Calculated properties

GGA-PBEsol run on NaAgAlBS₄ in C2 finished: average bond length from Na to its 4 closest atoms = 2.598 Å
r2SCAN+D3(BJ) run on HfSb₂ in P4/nmm, neutral antisite Sb on the Hf sublattice (Sb_{Hf}), 24-atom supercell finished: DOS near EF (about ±0.4 eV) = 0.351 states/eV per atom
r²SCAN run on CaNiPN in P4/nmm, (100) surface, 5.4 Å film finished: mean NN distance = 1.929 Å, film thickness (nucleus to nucleus) = 3.787 Å, shortest interatomic distance d_min = 1.602 Å
HSE run on AgCrTe₂ in R3̄m finished: net magnetic moment μ = 0.75 μB/atom
r²SCAN run on Ga5PAs3Sb in Cm finished: a-axis length = 13.39 Å, unit-cell parameter b = 4.042 Å, cell parameter along the c axis = 9.900 Å
PBEsol+SOC run on UAl3 in Pm-3m, (111) surface, 9.7 Å film (remark: not the ground state; doubtful) finished: net magnetic moment μ = 0.41 μB/atom
r2SCAN+SOC run on TaNbMoP₃ (0 1 0) in Cm, 8.2-Å-thick slab finished: work function φ = 4.24 eV
r²SCAN run on In₅N₂PAs₂ in Imm2 finished: volume = 21.9 Å^3/atom
r2SCAN+rVV10 run on gamma-TiAl in P4/mmm, Pb substituting for Al, 1 in 16 finished: DOS near EF (about ±0.4 eV) = 0.771 states/eV per atom
PET-MAD-S 1.6 (machine-learned potential) run on Ga2Al6As6BiSb in Cm finished: Debye temperature from elastic wave velocities = 314.7 K
GGA-PBEsol run on Mg₅Rh₆Bi in Cmmm finished: ΔEf = -0.42 eV per atom
HSE run on AuPd₂InSn₂ (101̄0) in P3̄m1, 15.9-Å-thick slab finished: calculated electronic band gap = 0.00 eV